Simulation summary

harmonic transition-state theory on RPBE//rev-vdW-DF2 predicts that loss of an H atom from surface-bound Mo((CH3)3CN)2(N(CH3)2)2, leaving Mo((CH3)3CN)2(CH3NCH2)(N(CH3)2)* and H* on Mo(110) with a 14.3 Si/nm² precoverage (periodic surface cell of 1.75 square nanometres) (remark: an adsorbed state may be short-lived; the reactant is unbound in this method, so this means little) has a decadic logarithm of the forward rate coefficient in s⁻¹ at 200 °C of -4.9, a decadic logarithm of the forward rate coefficient in s⁻¹ at 300 °C of -1.8 and a decadic logarithm of the forward rate coefficient in s⁻¹ at 400 °C of 0.5.
harmonic transition-state theory on r²SCAN+rVV10//rev-vdW-DF2 predicts that HCOOH* → HCOO* + H* on acac-precovered Rh(111) (1.3 acac/nm²) (1.57 nm² cell, acac: acetylacetonate) (remark: the same calculation in rev-vdW-DF2 missed its lab check on clean surfaces' barriers; the slab's lower magnetic state isn't used) has a decadic logarithm of the forward rate coefficient in s⁻¹ at 200 °C of 10.1, a decadic logarithm of the forward rate coefficient in s⁻¹ at 300 °C of 10.7, a decadic logarithm of the forward rate coefficient in s⁻¹ at 400 °C of 11.1 and a log10 of the reverse rate coefficient in s⁻¹ per surface site at 300 °C, for unit coverages of the reacting species of 3.6.
harmonic transition-state theory on optB88-vdW//rev-vdW-DF2 predicts that the decomposition of surface-bound CCF2 to surface-bound CCF and fluorine adatom on Ir(100) (remark: the same calculation in rev-vdW-DF2 missed its lab check on barriers) has a decadic logarithm of the forward rate coefficient in s⁻¹ at 200 °C of 6.4, a decadic logarithm of the forward rate coefficient in s⁻¹ at 300 °C of 7.5, a decadic logarithm of the forward rate coefficient in s⁻¹ at 400 °C of 8.3 and a log10 of the reverse rate coefficient in s⁻¹ per surface site at 300 °C, for unit coverages of the reacting species of 4.2.
harmonic transition-state theory on r²SCAN+rVV10//rev-vdW-DF2 gives the step HCOOH* → COOH* + H* on COD-precovered Ru(0001) (1.3 COD/nm²) (1.59 nm² cell, cod: 1,5-cyclooctadiene) (remark: the same calculation in rev-vdW-DF2 missed its lab check on clean surfaces' barriers) a decadic logarithm of the forward rate coefficient in s⁻¹ at 200 °C of 12.3, a decadic logarithm of the forward rate coefficient in s⁻¹ at 300 °C of 12.3, a decadic logarithm of the forward rate coefficient in s⁻¹ at 400 °C of 12.4 and a log10 of the reverse rate coefficient in s⁻¹ per surface site at 300 °C, for unit coverages of the reacting species of 2.2.
harmonic transition-state theory on r²SCAN+rVV10//rev-vdW-DF2 gives the reaction Al(hfac)I2* → AlI2* + hfac* on Al/Cu-terminated θ-CuAl2(101) (hfac: hexafluoroacetylacetonate) (remark: the same calculation in rev-vdW-DF2 missed its lab check on barriers; DFT didn't follow the whole path) a decadic logarithm of the forward rate coefficient in s⁻¹ at 200 °C of 6.0, a decadic logarithm of the forward rate coefficient in s⁻¹ at 300 °C of 7.3, a decadic logarithm of the forward rate coefficient in s⁻¹ at 400 °C of 8.2 and a log10 of the reactive sticking probability at 300 °C of 0.0.